{"compound": "NH₃* + I* -> NH₂* + HI* step on the Ru/Si-terminated CsCl-type RuSi(110) slab", "method": "harmonic transition-state theory on RPBE//rev-vdW-DF2", "base-10 logarithm of the per-site forward rate constant in s⁻¹ at 200 °C and unit coverages": -7.3, "base-10 logarithm of the per-site forward rate constant in s⁻¹ at 300 °C and unit coverages": -3.9, "base-10 logarithm of the per-site forward rate constant in s⁻¹ at 400 °C and unit coverages": -1.6, "log10 of the reverse rate constant in s⁻¹ at 300 °C, per site at unit coverages": 10.8}
{"compound": "a shorted capacitor of wurtzite Al0.67Sc0.33N (0001) between V(001) electrodes", "system": "8 cation planes thick, ordered alloy with zigzag chains of the rarer cation, bcc V strained to fit the film, single domain", "method": "PBEsol on r2SCAN+rVV10 geometries", "remark": "the same calculation in HSE06 missed its lab check; the electrode is strained by up to 5.4%; an interface reacted; a band edge is near the Fermi level in r2SCAN+rVV10, so carriers may spill into the film", "electron Schottky barrier height with polarization pointing away from the interface [eV]": 0.82, "electron Schottky barrier height with polarization pointing toward the interface [eV]": 0.09, "depth of the valence-band maximum below the electrode Fermi level (P away from the interface) [eV]": 1.81, "Φ_p (P pointing toward the interface) [eV]": 2.54}